DFT results

Cr2 Ni3 O8 [#20], for T = 300 K
functional: r²SCAN+U
ω at 50% κ$_{ph}$ accumulation (100 nm grains): 87 cm-1
ω at 90% κ$_{ph}$ accumulation (100 nm grains): 169 cm-1

F1 Ir1 Se2 [#12], for T = 300 K
functional: r²SCAN
ω at 50% κ$_{ph}$ accumulation (100 nm grains): 71 cm-1
ω at 90% κ$_{ph}$ accumulation (100 nm grains): 136 cm-1

As4 Ga2 Sr3 [#15], for T = 300 K
functional: r²SCAN+rVV10
ω at 50% κ$_{ph}$ accumulation (100 nm grains): 45 cm-1
ω at 90% κ$_{ph}$ accumulation (100 nm grains): 120 cm-1

Al2 Cr1 Ga1 S6 [#15], for T = 600 K
functional: r²SCAN
ω at 50% κ$_{ph}$ accumulation (100 nm grains): 58 cm-1
ω at 90% κ$_{ph}$ accumulation (100 nm grains): 186 cm-1